Computed values

Task: estimate the r2SCAN result for tetragonal Sc₂FeNiC (P4/mmm, no. 123).
Answer: formation energy -0.31 eV/atom

Task: estimate the r²SCAN+U result for CaScCr2O8 (I-4m2).
Answer: plasma frequency 0.55 eV, rms Fermi velocity 1.00 ×10⁵ m/s, resistivity times mean free path 279 ×10⁻¹⁶ Ω m², lowest plasma frequency 0.53 eV, highest plasma frequency 0.58 eV and resistivity times mean free path along best axis 188 ×10⁻¹⁶ Ω m²

Task: estimate the r2SCAN result for cubic TmNiBi (F4̄3m, no. 216).
Answer: volume 21.5 Å³/atom

Task: estimate the r2SCAN result for orthorhombic YMg₁₀Ag₂ (Fmmm, no. 69).
Answer: shear modulus 29.0 GPa, Young's modulus 72.4 GPa, Poisson ratio 0.25, density 3.17 g/cm³, hydrostatic bulk modulus 48.2 GPa and universal anisotropy index 0.45

Task: estimate the r2SCAN result for orthorhombic CaCu₅Si₂ (Immm, no. 71).
Answer: elastic constant (C11) 152 GPa, elastic constant (C12) 60.4 GPa, elastic constant (C13) 74.0 GPa, elastic constant (C22) 215 GPa, elastic constant (C23) 54.6 GPa and elastic constant (C33) 181 GPa

Q: What does r2SCAN give for orthorhombic Hf₂TaC₃ (Pnma, no. 62)?
A: The interband ε2 (0.5 eV) is 44, the interband ε2 (0.75 eV) is 15, the interband ε2 (1 eV) is 8.6, the interband ε2 (1.25 eV) is 6.2, the interband ε2 (1.5 eV) is 5.3 and the interband ε2 (2 eV) is 5.5.

Q: What does r2SCAN give for Ni₃In₂S₂ shandite?
A: The states at the Fermi level per eV per atom of its element (Ni 3d) is 0.56, the states at the Fermi level per eV per atom of its element (In 5s) is 0.17, the states at the Fermi level per eV per atom of its element (In 5p) is 0.12 and the states at the Fermi level per eV per atom of its element (S 3p) is 0.28.

Q: What does r²SCAN+rVV10 give for triclinic C₄₄H₂₆ (P1̄, no. 2)?
A: The elastic constant (C24) is 12.6 GPa, the elastic constant (C25) is 1.4 GPa, the elastic constant (C26) is 1.3 GPa, the elastic constant (C34) is 1.1 GPa, the elastic constant (C35) is 1.4 GPa and the elastic constant (C36) is -0.3 GPa.